Formula & Functional & Remark & Segregation energy from the same defect in bulk NiSi2 (negative if bound) [eV] \\
\hline
diffusion of the interstitial N along the Σ5 (310)[001] symmetric tilt grain boundary in fluorite NiSi2 & RPBE & not checked against measurements & -1.78 \\